Computed values

HSE06 ΔSCF on r²SCAN geometries predicts that an In atom (with a share of the trapped electrons; neighbours O at 2.07, 2.11, 2.26 and 2.33 Å; nearest metal In at 3.05 Å; 2.78 Å from the defect) at interstitial H (charge -1; as a hydroxyl; nearest metals Zn at 2.4 Å, Zn at 2.5 Å, In at 2.6 Å, In at 2.6 Å and In at 2.8 Å) in a-In-Zn-O (cation ratio In:Zn = 1:2) (remark: not checked against measurements; a learned potential made the glass; it may ionize in a larger cell; metals trap two of the electrons, and in HSE06 such forms are almost never as stable as charge +1; includes a lasting rearrangement of the glass; without the cell's charged background, about 0.2 eV higher per unit of positive charge) has an In 3d core-level shift (CLS) from the mean In binding energy in the pristine film of -0.63 eV. HSE06 ΔSCF on r²SCAN geometries predicts that an In atom (neighbours O at 2.03, 2.17, 2.26 and 2.32 Å; H at 1.76 Å; nearest metal Zn at 3.38 Å; 1.76 Å from the defect) at an O vacancy holding one H (charge -1; as H on metal; the missing O was bonded to 2 In, 1 Ga and 1 Zn; nearest metals In at 2.0 Å, Zn at 2.0 Å, Ga at 2.5 Å, In at 2.6 Å and Zn at 3.1 Å) in amorphous In-Ga-Zn-O (In:Ga:Zn = 1:3:6) (remark: not checked against measurements; a learned potential made the glass; the structure isn't a minimum in HSE06; metals trap two of the electrons, and in HSE06 such forms are almost never as stable as charge +1; includes a lasting rearrangement of the glass; without the cell's charged background, about 0.2 eV higher per unit of positive charge) has an In 3d core-level shift (CLS) from the mean In binding energy in the pristine film of 0.11 eV. r²SCAN ΔSCF gives an In atom (with a share of the trapped electrons; neighbours O at 2.09, 2.15, 2.22 and 2.28 Å; nearest metal In at 2.68 Å; 4.54 Å from the defect) at an O vacancy holding one H (charge -1; as H on metal; the missing O was bonded to 1 In, 1 Ga and 1 Zn; nearest metals Ga at 1.8 Å, Zn at 1.9 Å, In at 2.6 Å, Ga at 2.8 Å and Ga at 3.4 Å) in amorphous InGaZnO4 of low density (5.53 g/cm³) (remark: not checked against measurements; a learned potential made the glass; metals trap two of the electrons, and in HSE06 such forms are almost never as stable as charge +1; without the cell's charged background, about 0.2 eV higher per unit of positive charge) an In 3d core-level shift (CLS) from the mean In binding energy in the pristine film of -0.21 eV. HSE06 ΔSCF predicts that an In atom (bonded to 5 O at 2.12 to 2.19 Å and 1 F at 2.36 Å; bonded to the added F; 1.8 Å into the amorphous InGaZnO4 from the interface) at an O vacancy with added 2 F (charge 0; 1.5 Å into the amorphous InGaZnO4 from the interface) in a stack of model 2 of an amorphous SiO2 film on amorphous InGaZnO4 (remark: atoms' shifts narrowly missed their lab check; one small model of the interface; includes a wider rearrangement of the stack) has an In 3d core-level shift relative to the same atom in the defect-free structure of 0.68 eV. r²SCAN ΔSCF predicts that an In atom (with a share of the trapped electrons; neighbours O at 2.14, 2.16, 2.20 and 2.34 Å; nearest metal In at 3.08 Å; 3.84 Å from the defect) at interstitial H (charge -1; as a hydroxyl; nearest metals In at 2.7 Å, In at 2.8 Å, In at 2.8 Å, In at 2.8 Å and In at 2.9 Å) in a-In-Zn-O (cation ratio In:Zn = 5:1) (remark: not checked against measurements; a learned potential made the glass; metals trap two of the electrons, and in HSE06 such forms are almost never as stable as charge +1; includes a lasting rearrangement of the glass; without the cell's charged background, about 0.2 eV higher per unit of positive charge) has an In 3d core-level shift (CLS) from the mean In binding energy in the pristine film of -0.17 eV. r²SCAN ΔSCF gives an In atom (with a share of the trapped electrons; neighbours O at 2.14, 2.23 and 2.45 Å; H at 1.97 Å; nearest metal In at 3.24 Å; 1.52 Å from the defect) at an O vacancy holding one H (charge -1; as H on metal; the missing O was bonded to 3 In; nearest metals In at 1.5 Å, In at 2.1 Å, In at 2.4 Å, Zn at 2.4 Å and In at 3.6 Å) in a-In-Zn-O (cation ratio In:Zn = 2:1) (remark: not checked against measurements; a learned potential made the glass; it may ionize in a larger cell; metals trap two of the electrons, and in HSE06 such forms are almost never as stable as charge +1; includes a lasting rearrangement of the glass; without the cell's charged background, about 0.2 eV higher per unit of positive charge) an In 3d core-level shift (CLS) from the mean In binding energy in the pristine film of -0.28 eV. HSE06 ΔSCF on r²SCAN geometries gives an In atom (with a share of the trapped electrons; neighbours O at 2.10, 2.11, 2.13 and 2.25 Å; nearest metal Zn at 2.63 Å; 2.04 Å from the defect) at an O vacancy holding one H (charge -1; as H on metal; the missing O was bonded to 1 In and 3 Zn; nearest metals Zn at 1.6 Å, Zn at 1.8 Å, In at 2.0 Å, Zn at 2.1 Å and Zn at 3.5 Å) in amorphous In-Ga-Zn-O (In:Ga:Zn = 1:1:4) (remark: not checked against measurements; a learned potential made the glass; it may ionize in a larger cell; metals trap two of the electrons, and in HSE06 such forms are almost never as stable as charge +1; without the cell's charged background, about 0.2 eV higher per unit of positive charge) an In 3d core-level shift (CLS) from the mean In binding energy in the pristine film of -0.66 eV. LAK ΔSCF on r²SCAN geometries gives an In atom (with a share of the trapped electrons; neighbours O at 2.11, 2.14, 2.22 and 2.28 Å; nearest metal In at 3.09 Å; 3.44 Å from the defect) at interstitial H (charge -1; as a hydroxyl; nearest metals In at 2.5 Å, In at 2.6 Å, Zn at 2.6 Å, Zn at 2.7 Å and In at 2.9 Å) in amorphous In-Ga-Zn oxide (In:Ga:Zn = 5:1:6) (remark: not checked against measurements; a learned potential made the glass; it may ionize in a larger cell; metals trap two of the electrons, and in HSE06 such forms are almost never as stable as charge +1; includes a lasting rearrangement of the glass; without the cell's charged background, about 0.2 eV higher per unit of positive charge) an In 3d core-level shift (CLS) from the mean In binding energy in the pristine film of -0.22 eV. HSE06 ΔSCF on r²SCAN geometries predicts that an In atom (neighbours O at 2.06, 2.07, 2.11, 2.19 and 2.26 Å; nearest metal Ga at 3.04 Å) in a-In-Ga-O (cation ratio In:Ga = 3:1) (defect-free, melt-quenched sample 4) (remark: not checked against measurements; a learned potential made the glass) has an In 3d core-level shift (CLS) from the mean In binding energy in the pristine film of 0.16 eV. LAK ΔSCF on r²SCAN geometries predicts that an In atom (neighbours O at 2.08, 2.14, 2.20, 2.30 and 2.57 Å; H at 1.77 Å; nearest metal Ga at 3.05 Å; 1.77 Å from the defect) at an O vacancy holding one H (charge -1; as H on metal; the missing O was bonded to 4 In; nearest metals In at 2.0 Å, In at 2.1 Å, In at 2.2 Å, In at 2.8 Å and Ga at 3.3 Å) in a-In-Ga-O (cation ratio In:Ga = 1:2) (remark: not checked against measurements; a learned potential made the glass; metals trap two of the electrons, and in HSE06 such forms are almost never as stable as charge +1; without the cell's charged background, about 0.2 eV higher per unit of positive charge) has an In 3d core-level shift (CLS) from the mean In binding energy in the pristine film of -0.35 eV. HSE06 ΔSCF on r²SCAN geometries predicts that an In atom (with a share of the trapped electrons; neighbours O at 2.19, 2.20, 2.23 and 2.25 Å; nearest metal In at 2.89 Å; 4.91 Å from the defect) at interstitial H (charge -1; as a hydroxyl; nearest metals Ga at 2.4 Å, Ga at 2.7 Å, In at 2.7 Å, Ga at 2.8 Å and Ga at 3.1 Å) in amorphous In-Ga-Zn oxide (In:Ga:Zn = 2:1:1) (remark: not checked against measurements; a learned potential made the glass; the structure isn't a minimum in HSE06; it may ionize in a larger cell; metals trap two of the electrons, and in HSE06 such forms are almost never as stable as charge +1; without the cell's charged background, about 0.2 eV higher per unit of positive charge) has an In 3d core-level shift (CLS) from the mean In binding energy in the pristine film of -0.52 eV. r²SCAN ΔSCF predicts that an In atom (neighbours O at 2.07, 2.08, 2.16 and 2.27 Å; H at 1.89 Å; nearest metal Ga at 2.95 Å; 1.89 Å from the defect) at interstitial H (charge -1; as H on metal; nearest metals In at 1.9 Å, In at 2.0 Å, Ga at 2.6 Å, In at 2.9 Å and Ga at 3.4 Å) in a-In-Ga-O (cation ratio In:Ga = 1:1) (remark: not checked against measurements; a learned potential made the glass; usually not the lowest form at this charge; includes a lasting rearrangement of the glass; without the cell's charged background, about 0.2 eV higher per unit of positive charge) has an In 3d core-level shift (CLS) from the mean In binding energy in the pristine film of 0.15 eV.